First-principles data

Task: estimate the Stillinger-Weber (force field) result for a freestanding sheet of Mo1 S2 Se2 W1 (both in-plane lattice constants changed by +2.25%).
Answer: softest optical mode frequency at q = 0 (negative if unstable) 125.3 cm-1

Q: What does DFT (PBEsol) give for hcp Ru?
A: The softest optical mode frequency at q = 0 (negative if unstable) is 196.3 cm-1.